Calculated properties

quartz-type GeO2, (0001) slab, d_slab = 5.7 Å
functional: WC
conduction band minimum below the vacuum level: 5.90 eV

InNbO4 (P2/c), (001) surface, 10.3 Å film
functional: HSE03
conduction band minimum below the vacuum level: 3.77 eV

Si4TaW (Cmmm), (100) slab, d_slab = 9.2 Å
functional: DFT-LDA
work function: 4.51 eV

GaAl7 (Cmmm), neutral Al vacancy (next to 11 Al and 1 Ga), 32-atom cell, Ga-rich
functional: GGA-PBE
remark: doubtful: it includes the strain energy of another functional's geometry
energy of formation: 0.61 eV